cubic aluminium (Al) [Fm-3m], cleavage through a sheet of In on Al sites in the (111) plane, indium sheet concentration 3.63/nm², equivalent to 1 in every 4 primitive planar cells, neutral supercell, split at an interlayer distance of 2.30 Å; r²SCAN (remark: not checked against measurements); change in rigid work of separation per In atom relative to the pure crystal: -0.64 eV; maximum traction under rigid separation: 10.5 GPa; relative change in peak traction with respect to the pure crystal: -23.0 %
hexagonal aluminium nitride (AlN) [P63mc], cleavage through a sheet of In on Al sites in the (10-10) plane, B4 structure, planar density of indium atoms 1.62/nm², equivalent to 1 in 4 primitive cells of the plane, zero net cell charge, atomic layers 1.79 Å apart at the cleavage plane, each half ending in Al and N; r²SCAN (remark: not checked against measurements); change in rigid work of separation per In atom relative to the pure crystal: -0.93 eV; maximum traction under rigid separation: 43.2 GPa; relative change in peak traction with respect to the pure crystal: -3.1 %